First-principles data

Formula	Space group	Case	Functional	Principal ¹⁷O hyperfine value (smallest in size) [MHz]	Principal ¹⁷O hyperfine value (middle in size) [MHz]	Principal ¹⁷O hyperfine value (largest in size) [MHz]	Core-polarization part of the isotropic ¹⁷O hyperfine coupling [MHz]
α-Al<sub>2</sub>O<sub>3</sub>	R-3c, #167	C-La pair (C<sub>O</sub>–La<sub>Al</sub>), charge -1, spin 1/2, about C1 symmetry, nucleus: O with 4 Al at 1.84 to 2.04 Å, 2.68 Å from the atom with the most spin	HSE06	-16.8	-16.8	-34.4	4.37